Task: estimate the r2SCAN meta-GGA result for NaSCN (Pnma).
Answer: Fröhlich coupling constant α for holes 6.15 and effective LO phonon energy ħω_LO 32 meV

Q: What does r2SCAN+rVV10 and r2SCAN give for GaAl2Te3 (C2/m)?
A: The Fröhlich coupling constant α for holes is 0.453, the E$_{bind}$ of the hole polaron is 13 meV, the polaronic hole mass is 0.54 m_0 and the effective LO phonon energy ħω_LO is 29 meV.

Q: What does r2SCAN+rVV10 and r2SCAN give for Ba$_3$Hf$_2$Se$_7$ (I4/mmm)?
A: The Fröhlich coupling constant α for holes is 2.43, the E$_{bind}$ of the hole polaron is 54 meV, the polaronic hole mass is 1.3 m_0 and the effective LO phonon energy ħω_LO is 22 meV.

Q: What does r2SCAN meta-GGA give for Cs$_3$ZnH$_5$ (I4/mcm)?
A: The Fröhlich coupling constant α for holes is 3.65, the E$_{bind}$ of the hole polaron is 175 meV, the polaronic hole mass is 1.8 m_0 and the effective LO phonon energy ħω_LO is 46 meV.